First-principles data

r²SCAN predicts that the non-polar Pbcn phase of Hf0.75Zr0.25O2 with 3.12% of the cations replaced by Ca and 1.56% of the O sites vacant for charge compensation (stress-free, one quasi-random Hf23Zr8CaO63 cell) (remark: not checked against measurements) has a smallest pseudocubic lattice constant of 4.944 Å, a bpc (apc ≤ bpc ≤ cpc) of 5.231 Å and a long-axis lattice parameter of the pseudocubic cell of 5.716 Å. r²SCAN predicts that interstitial H (charge +1) in amorphous InGaZnO4 (remark: not checked against measurements; a learned potential made the glass; without the cell's charged background, about 0.2 eV higher per unit of positive charge; with the core hole its sign may differ; some sites aren't minima in HSE06; some sites include a lasting rearrangement of the glass) has an initial-state O 1s core-level shift (CLS) in binding energy versus the same atoms in the pristine host, averaged first over non-OH O within a 4 Å radius of the defect and then over 66 defect sites of 0.08 eV, an initial-state O 1s binding energy shift (averaged over non-hydroxyl O within 4 Å of the defect, relative to the same atoms in the defect-free structure, minimum of 66 sites) of -0.31 eV and an O 1s core-level shift ΔEB in the initial-state approximation, averaged over O within 4 Å of the defect excluding hydroxyl groups and referenced to those atoms without the defect (highest value among 66 sites) of 0.23 eV.